Calculations on the complex formed by sodium in an interstitial position and a substitutional platinum atom in silicon-I (M_tot = 1 μ_B at q = 0, M_tot = 0 μ_B at q = -1) with HISS (remark: the spin is unsure; such values missed their lab check) yield an E_rel (q = 0, from the q = -1 geometry) of 0.16 eV, a Huang–Rhys factor for lattice relaxation after the charge-state change -1 → 0, evaluated in charge state 0 of 8.1, an effective vibrational quantum ħΩ at charge 0 along the generalized coordinate Q between charge states 0 and -1 of 20 meV, an E_rel (q = -1, from the q = 0 geometry) of 0.15 eV, a Huang–Rhys factor for lattice relaxation after the charge-state change 0 → -1, evaluated in charge state -1 of 7.6 and an effective vibrational quantum ħΩ at charge -1 along the generalized coordinate Q between charge states 0 and -1 of 19 meV.